First-principles data

Q: What does HSE06 ΔSCF on r2SCAN+rVV10 geometries give for an O atom (in C6H20HfN3O3Sn; bonded to H and Sn; accepting an H bond from O) of the adsorbed product of the step Sn-O-H* + Hf(NMe2)4 → Sn-O-Hf(NMe2)3* + HNMe2 (earlier: SnCl4 binds at O-H and loses Cl as HCl, then H2O replaces the grafted group's Cl with OH, releasing HCl (three times)) on α-cristobalite SiO2(101) with 4.9 single silanols per nm² (coverage 0.61 per nm²) (remark: its lab check passed, but had no case like this; the product may have lower forms)?
A: The BE(O 1s) relative to E_vac of the surface prior to adsorption (single-line experimental calibration) is 537.69 eV and the O 1s relative binding energy (substrate line set to zero) is -0.26 eV.

Q: What does r2SCAN ΔSCF on r2SCAN+rVV10 geometries give for an O atom (bonded to Mo; one of 2 alike) of intact adsorbed MoO2Cl2 on OH/H-terminated Si(100)-(2×1) (one of each per dimer, all OH on the same side of the dimer row) (surface concentration Γ = 0.85 nm⁻²) (remark: its lab check passed, but had no case like this; at best metastable, as a reacted form is lower; less sure, as electrons probably drifted into a level that the hole pulls down)?
A: The BE(O 1s) relative to E_vac of the surface prior to adsorption (single-line experimental calibration) is 535.19 eV.